Q: What does r2SCAN give for Fe₃Al₂Si₄ [Cmcm, orthorhombic] (element: Fe)?
A: The range of the isomer shifts of ⁵⁷Fe's sites is 0.01 mm/s and the quadrupole splitting of ⁵⁷Fe is 0.94 mm/s.